formula; case; functional; remark; minimum segregation energy over all sites, relative to the most stable bulk Mo site (negative if bound) [eV]
Sc at the Σ5 twist boundary on the (001) plane of bcc Mo; 1.01 solute atoms per nm²; r²SCAN; this method missed its lab check; -0.45